Calculated properties

cubic Al₈SbAs₇ (space group F-43m, no. 216), interstitial nickel atom, ordered alloy by DFT-r2SCAN => nearest-neighbour distance dNN of Ni (neighbour: As), charge +1 2.34 angstrom